Simulation summary

We ran r2SCAN+rVV10//rev-vdW-DF2 on CCHCHCHCO on Ir(100) (remark: the same calculation in rev-vdW-DF2 missed its lab check) and found that its formation energy w.r.t. CH4(g) + H2O(g) + H2(g) is 5.21 eV.
We ran rev-vdW-DF2 on Rh(PF3) on Al/Rh-terminated RhAl(110) with 4.0 preadsorbed Al(CH3) per nm² (in-plane cell area 1.01 nm²) (remark: this method missed its lab check on clean surfaces) and found that its formation energy relative to Rh(s), HF(g), PH3(g) and H2(g) is -3.43 eV and its ΔE_ads relative to the clean surface (positive = weaker adsorption) is -1.28 eV.
When interstitial O near the interface of ZrO2/SiO2 on Si(001) (0.2 Å into the amorphous SiO2 from interface 3, the second interface of SiO2 with ZrO2, bonded to 1 O + 2 Zr at charge 0, bonded to 2 Zr at charge -2, Fermi level at the VBM of Si, against O2 molecules) is calculated with HISS (remark: one site in one model; the defect moves or rebonds away from this site; not converged with the cell's size; its depth differs with its charge; not checked against measurements), the E_f (q = -1) is 0.96 eV and the E_f (q = -2) is -0.37 eV.
We ran RPBE//rev-vdW-DF2 on CH3C(CH)CH3 adsorbed on the Al/Ru termination of RuAl(110) (remark: the same calculation in rev-vdW-DF2 missed its lab check) and found that its formation energy w.r.t. CH4(g) + H2(g) is 3.92 eV.
We ran HSE06 (relaxed in HSE06) on one H₂O impurity, intact or dissociated to a hydroxyl pair, in a-Ga-Zn-O (Ga:Zn = 5:1) (at a site beside a void where it rests at charge 0 as a whole molecule, with O bonded to Ga at 2.05 Å, Fermi level at the conduction band minimum, against water vapour) (remark: a learned potential made the glass; not checked against measurements, and a related check on crystals missed; without dispersion; one site in one model; includes a lasting rearrangement of the glass) and found that its E_f (q = 0) is -0.32 eV.
We ran optB88-vdW//rev-vdW-DF2 on CH3C adsorbed on the Al/Cu-terminated (001) surface of η2-CuAl, indexed with b < c < a (remark: the same calculation in rev-vdW-DF2 missed its lab check) and found that its formation energy w.r.t. CH4(g) + H2(g) is 2.08 eV.
When Zr on Si's site near the interface of orthorhombic Hf0.5Zr0.5O2(100) on amorphous SiO2 (2.0 Å into the amorphous SiO2 from interface 1, at a site bonded to 4 O, Fermi level at the VBM of orthorhombic Hf0.5Zr0.5O2, against hcp Zr and Si) is calculated with HISS (remark: one site in one model; a hybrid's energy for a metal is a doubtful reference; not checked against measurements), the E_f (q = 0) is -1.13 eV.
We ran r2SCAN+rVV10//rev-vdW-DF2 on SiH3 on NiSi(111) with mixed Ni/Si termination and a dmap precoverage of 1.9 per nm² (1.54 nm² cell, dmap: 1-dimethylamino-2-propoxide) (remark: the same calculation in rev-vdW-DF2 missed its lab check on clean surfaces; the layer has a lower arrangement that the search missed) and found that its formation energy w.r.t. SiH4(g) + H2(g) is -1.03 eV.
When Si-terminated IrSi(011) (axes b < a < c) with 10.2 P per nm² preadsorbed plus adsorbed atomic Ir (in-plane cell area 1.57 nm²) is calculated with optB88-vdW//rev-vdW-DF2 (remark: the same calculation in rev-vdW-DF2 missed its lab check on clean surfaces; the surface itself rearranges; the layer rearranges into a higher form than its reference, and a lower one may exist; an adsorbed state may be short-lived), the ΔE_f (reference: Ir(s)) is 0.38 eV and the ΔE_ads relative to the clean surface (positive = weaker adsorption) is -0.72 eV.
When an N-vacancy defect near the interface of pseudomorphically strained Al0.5Ga0.5N on GaN(0001) (4.2 Å into the GaN from interface 1, the Ga face, (0001), of GaN against Al0.5Ga0.5N, at a site bonded to 4 Ga, Fermi level at the VBM of GaN, against N2 molecules) is calculated with HISS (remark: one site in one model; not checked against measurements), the E_f (q = +3) is -0.71 eV, the E_f (q = +2) is 0.22 eV, the E_f (q = +1) is 1.08 eV, the E_f (q = 0) is 4.70 eV and the E_f (q = -1) is 8.37 eV.
We ran r²SCAN on interstitial H near the interface of SiO2 on relaxed Si0.75Ge0.25(001) (8.6 Å into the Si0.75Ge0.25 from interface 1, bonded to 2 Si at charge +1, bonded to 1 Si at charge -1, Fermi level at the VBM of Si0.75Ge0.25, against H2 molecules) (remark: one site in one model; not checked against measurements) and found that its E_f (q = +1) is 1.17 eV and its E_f (q = 0) is 1.64 eV.
When CH3O adsorbed on Ru(10-15) precovered with 1.2 dmbd per nm² (1.69 nm² cell, dmbd: 2,3-dimethylbutadiene) is calculated with optB88-vdW//rev-vdW-DF2 (remark: the same calculation in rev-vdW-DF2 missed its lab check on clean surfaces), the formation energy w.r.t. CH4(g) + H2O(g) + H2(g) is -0.16 eV.